Computed values

At the LDA level, LiRhGa2 [Fm-3m, No. 225] shows a bulk modulus B of 129 GPa. At the PBEsol level, Hg6SSe5 [R3] (on the lattice of Cd6SSe5) shows a bulk modulus B of 57 GPa. At the PET-OMat-S (machine-learned potential) level, La2PdZn [P4/mmm] shows a bulk modulus B of 52 GPa. According to MACE-MPA-0 (machine-learned potential), YLuSi2O7 [C2/m, No. 12] has a bulk modulus B of 142 GPa. At the PBE level, cubic TaC shows a bulk modulus B of 327 GPa. Measurements on it find a bulk modulus of 330 GPa. According to PBEsol, Cu2AlGaO4 [P-3m1] has a bulk modulus B of 174 GPa. According to PBE, alpha-Cr has a bulk modulus B of 266 GPa. In the lab, it shows a bulk modulus of 160.3 GPa (293 K). At the PBEsol+D3(BJ) level, rock-salt AgI shows a bulk modulus B of 56 GPa. In experiments on it, the bulk modulus is 26 GPa (B1, 298 K, high-pressure phase, extrapolated to zero pressure, Birch-Murnaghan fit with K0' assumed 5.4, high-pressure X-ray diffraction).